{"compound": "cubic MgRuCoSi", "space_group": "#216", "system": "neutral Co on the Ru site (Co_Ru), 32-site supercell", "method": "SOGGA", "density of states within about 0.4 eV of the Fermi level [states/eV per atom]": 0.637}